Calculated properties

## α-cristobalite SiO2(101) with 4.9 single silanols per nm², reaction O-Zr(C5H5)(NMe2)2* + H → O-Zr(C5H5)(NMe2)(NMeCH2)* + H2 (hydrogen abstraction by a radical; following O-H* + ZrCp(NMe2)3 → O-Zr(C5H5)(NMe2)2* + HNMe2; the grafted Zr is bonded to one O of the surface), 1.63 nm² cell
r²SCAN+rVV10 results
remark: not checked against measurements
activation barrier (from the adsorbed state): 0.00 eV
transition-state energy (relative to the separated reactants): -0.07 eV
reverse barrier (from the adsorbed products): 0.71 eV
overall barrier (largest rise from any state to a later one, desorption included): 0.05 eV

## p(2×2) asymmetric-dimer structure of clean Si(100), reaction B2H6 → B2H5* + H*, simulation cell cross-section 1.18 nm²
rev-vdW-DF2//r²SCAN+rVV10 results
remark: r2SCAN+rVV10 missed its lab check on barriers; a lower path may exist; other bonds change too
activation barrier (from the adsorbed state): 0.05 eV
transition-state energy (relative to the separated reactants): -0.34 eV
largest barrier from a minimum on the path itself: 0.52 eV